{"formula": "GaN", "case": "complex of a Ga vacancy defect and F replacing N (Vac_Ga–F_N), lowest-energy configuration for each charge state", "xc": "hybrid DFT (HSE06)", "remark": "the spin is unsure; not checked against measurements", "formation enthalpy change ΔH_f of the defect (q = +1, E_F = E_VBM) at -1.5% hydrostatic volumetric strain [meV]": 100, "formation enthalpy change ΔH_f of the defect (q = +1, E_F = E_VBM) at +1.5% hydrostatic volumetric strain [meV]": -116, "E_form(ε_biax = -2%) − E_form(ε_biax = 0), (001) plane, q = +1, E_F = E_V [meV]": 242, "E_form(ε_biax = +2%) − E_form(ε_biax = 0), (001) plane, q = +1, E_F = E_V [meV]": -226, "formation energy at -1% strain under [100] uniaxial stress relative to the unstrained crystal, charge state +1, energetically most favourable orientation, Fermi level at the valence band maximum [meV]": 65, "formation energy at +1% strain under [100] uniaxial stress relative to the unstrained crystal, charge state +1, energetically most favourable orientation, Fermi level at the valence band maximum [meV]": -29}
{"formula": "monoclinic ZrO2", "sg": "P21/c", "case": "Ga on Zr's site next to Ta on Zr's site, in its lowest form at each charge", "xc": "hybrid DFT (HSE06)", "remark": "not checked against measurements", "change in defect formation energy at -1.5% volumetric strain under hydrostatic deformation, charge state 0 [meV]": -119, "change in defect formation energy at +1.5% volumetric strain under hydrostatic deformation, charge state 0 [meV]": 117, "strain-induced shift in formation energy under -2% in-plane biaxial strain on (001), charge state q = 0 [meV]": -460, "strain-induced shift in formation energy under +2% in-plane biaxial strain on (001), charge state q = 0 [meV]": 346, "formation energy change ΔE_form of the defect in charge state 0 (uniaxial stress ∥ [100], -1% strain) [meV]": -46, "formation energy change ΔE_form of the defect in charge state 0 (uniaxial stress ∥ [100], +1% strain) [meV]": 50}
{"formula": "ZnO", "case": "Ag replacing Zn (Ag_Zn), lowest-energy configuration for each charge state", "xc": "hybrid DFT (HSE06)", "remark": "not checked against measurements", "formation enthalpy change ΔH_f of the defect (q = +1, E_F = E_VBM) at -1.5% hydrostatic volumetric strain [meV]": 111, "formation enthalpy change ΔH_f of the defect (q = +1, E_F = E_VBM) at +1.5% hydrostatic volumetric strain [meV]": -110, "E_form(ε_biax = -2%) − E_form(ε_biax = 0), (001) plane, q = +1, E_F = E_V [meV]": 248, "E_form(ε_biax = +2%) − E_form(ε_biax = 0), (001) plane, q = +1, E_F = E_V [meV]": -272, "formation energy at -1% strain under [100] uniaxial stress relative to the unstrained crystal, charge state +1, energetically most favourable orientation, Fermi level at the valence band maximum [meV]": 32, "formation energy at +1% strain under [100] uniaxial stress relative to the unstrained crystal, charge state +1, energetically most favourable orientation, Fermi level at the valence band maximum [meV]": -55}
{"formula": "cubic Y2O3", "sg": "Ia-3", "case": "complex of Hf replacing Y and Ge replacing Y (Hf_Y–Ge_Y), lowest-energy configuration for each charge state", "xc": "hybrid DFT (HSE06)", "remark": "the supercell may bias an open shell's anisotropy; not checked against measurements", "formation enthalpy change ΔH_f of the defect (q = -1, E_F = E_VBM) at -1.5% hydrostatic volumetric strain [meV]": 7, "formation enthalpy change ΔH_f of the defect (q = -1, E_F = E_VBM) at +1.5% hydrostatic volumetric strain [meV]": -16, "change in defect formation energy at -2% biaxial strain in the (001) plane, most favorable orientation, charge state -1, Fermi level at the VBM [meV]": -142, "change in defect formation energy at +2% biaxial strain in the (001) plane, most favorable orientation, charge state -1, Fermi level at the VBM [meV]": -217, "formation energy at -1% strain under [110] uniaxial stress relative to the unstrained crystal, charge state -1, energetically most favourable orientation, Fermi level at the valence band maximum [meV]": -71, "formation energy at +1% strain under [110] uniaxial stress relative to the unstrained crystal, charge state -1, energetically most favourable orientation, Fermi level at the valence band maximum [meV]": -62}
{"formula": "4H-SiC", "sg": "P63mc", "case": "complex of a C self-interstitial and As replacing Si (C_i–As_Si), lowest-energy configuration for each charge state", "xc": "hybrid DFT (HSE06)", "remark": "not checked against measurements", "change in defect formation energy at -1.5% volumetric strain under hydrostatic deformation, charge state 0 [meV]": 301, "change in defect formation energy at +1.5% volumetric strain under hydrostatic deformation, charge state 0 [meV]": -294, "strain-induced shift in formation energy under -2% in-plane biaxial strain on (001), charge state q = 0 [meV]": 940, "strain-induced shift in formation energy under +2% in-plane biaxial strain on (001), charge state q = 0 [meV]": -939, "change in defect formation energy at -1% strain under uniaxial stress along [100] for charge state 0, most favorable orientation [meV]": 34, "change in defect formation energy at +1% strain under uniaxial stress along [100] for charge state 0, most favorable orientation [meV]": -269}
{"formula": "GaP", "case": "complex of a Ga vacancy defect and S replacing P (Vac_Ga–S_P), lowest-energy configuration for each charge state", "xc": "hybrid DFT (HSE06)", "remark": "not checked against measurements", "formation enthalpy change ΔH_f of the defect (q = -2, E_F = E_VBM) at -1.5% hydrostatic volumetric strain [meV]": -104, "formation enthalpy change ΔH_f of the defect (q = -2, E_F = E_VBM) at +1.5% hydrostatic volumetric strain [meV]": 84, "change in defect formation energy at -2% biaxial strain in the (001) plane, most favorable orientation, charge state -2, Fermi level at the VBM [meV]": -353, "change in defect formation energy at +2% biaxial strain in the (001) plane, most favorable orientation, charge state -2, Fermi level at the VBM [meV]": -178, "formation energy at -1% strain under [110] uniaxial stress relative to the unstrained crystal, charge state -2, energetically most favourable orientation, Fermi level at the valence band maximum [meV]": -164, "formation energy at +1% strain under [110] uniaxial stress relative to the unstrained crystal, charge state -2, energetically most favourable orientation, Fermi level at the valence band maximum [meV]": -42}
{"formula": "Si", "case": "complex of S at a substitutional site and S at a substitutional site (S_Si–S_Si), lowest-energy configuration for each charge state", "xc": "hybrid DFT (HSE06)", "formation enthalpy change ΔH_f of the defect (q = +2, E_F = E_VBM) at -1.5% hydrostatic volumetric strain [meV]": 10, "formation enthalpy change ΔH_f of the defect (q = +2, E_F = E_VBM) at +1.5% hydrostatic volumetric strain [meV]": -12, "change in defect formation energy at -2% biaxial strain in the (001) plane, most favorable orientation, charge state +2, Fermi level at the VBM [meV]": 178, "change in defect formation energy at +2% biaxial strain in the (001) plane, most favorable orientation, charge state +2, Fermi level at the VBM [meV]": 290, "formation energy at -1% strain under [110] uniaxial stress relative to the unstrained crystal, charge state +2, energetically most favourable orientation, Fermi level at the valence band maximum [meV]": 80, "formation energy at +1% strain under [110] uniaxial stress relative to the unstrained crystal, charge state +2, energetically most favourable orientation, Fermi level at the valence band maximum [meV]": 2}
{"formula": "beta-Ga2O3", "case": "complex of a Ga self-interstitial and N replacing O (Ga_i–N_O), lowest-energy configuration for each charge state", "xc": "hybrid DFT (HSE06)", "remark": "not checked against measurements", "formation enthalpy change ΔH_f of the defect (q = +2, E_F = E_VBM) at -1.5% hydrostatic volumetric strain [meV]": 290, "formation enthalpy change ΔH_f of the defect (q = +2, E_F = E_VBM) at +1.5% hydrostatic volumetric strain [meV]": -280, "E_form(ε_biax = -2%) − E_form(ε_biax = 0), (001) plane, q = +2, E_F = E_V [meV]": 436, "E_form(ε_biax = +2%) − E_form(ε_biax = 0), (001) plane, q = +2, E_F = E_V [meV]": -270, "ΔE^f (q = +2, E_F = E_v, σ ∥ [100], ε = -1%) [meV]": 104, "ΔE^f (q = +2, E_F = E_v, σ ∥ [100], ε = +1%) [meV]": -108}